DFT results

With r2SCAN+rVV10 with HSE06 band edges, we obtain for a magnesium vacancy (V_Mg) in NiAs-type MgTe (No. 194) a zero phonon line (electron capture at charge +2) of 0.88 eV, a relaxation energy (electron capture at charge +2) of 0.77 eV, a mean phonon energy (electron capture at charge +2) of 13 meV, a lower bound on the Huang Rhys factor (electron capture at charge +2) of 59.0 and a classical barrier to nonradiative capture (electron capture at charge +2) of 0.00 eV. With DFT-r2SCAN, we obtain for diffusion of the W_Ti-V_Ti complex in TiN a migration barrier (in all three dimensions) of 4.40 eV and a top of the highest hop in which the guest moves of 4.40 eV. Calculations on the (001) surface of OsSbS (P21/c) (ending in Sb over S) with DFT-r2SCAN yield an outer atoms move out from slab middle (Sb) of -0.09 Å. With r2SCAN with HSE06 band edges, we obtain for a zinc vacancy (V_Zn) in Zn2SeS (No. 115) (at the chemical potential limit most favorable to the defect) a formation energy with Fermi level at valence band top (charge +2) of 1.77 eV, a formation energy with Fermi level at valence band top (charge +1) of 2.86 eV, a formation energy with Fermi level at valence band top (charge 0) of 2.22 eV, a formation energy with Fermi level at valence band top (charge -1) of 2.66 eV and a formation energy with Fermi level at valence band top (charge -2) of 3.93 eV. With DFT-r2SCAN, we obtain for the (110) surface of Zr3Au2Al (Fd-3m) (ending in half a plane of Au over Zr2Au2Al) a work function of 4.1 eV. Calculations on a substitutional carbon impurity at the oxygen site (C_O) in Y6TeO12 (No. 148) (18f site, fractional coordinates 0.04, 0.18, 0.89) with DFT-HSE06 yield a transition level above valence band (+4/+3) of 1.84 eV, a transition level below conduction band (+4/+3) of 2.91 eV, a transition level above valence band (+1/0) of 3.01 eV and a transition level below conduction band (+1/0) of 1.74 eV. With DFT-r2SCAN, we obtain for the (111) Ru2HfSi surface (No. 225) (top layer a half layer of Hf, then Ru) a tensile surface stress averaged over directions of 4.1 N/m. With DFT-r2SCAN, we obtain for a randomly mixed alloy of Bi2O2Te0.125Se0.875 (No. 139) a formation energy of -1.0 eV/atom.